## trigonal Zn2HgCd5S8 [P3m1, #156]
r2SCAN results
lowest optical-branch frequency at the BZ center (negative for an imaginary mode): 18.51 cm⁻¹
direction-averaged lattice contribution to the thermal conductivity at 300 K: 2.573 W/m·K
lattice contribution to the thermal conductivity normal to the c axis at 300 K: 3.096 W/m·K
lattice contribution to the c-axis thermal conductivity at 300 K: 1.529 W/m·K
κl,avg (300 K, no isotope scattering): 2.627 W/m·K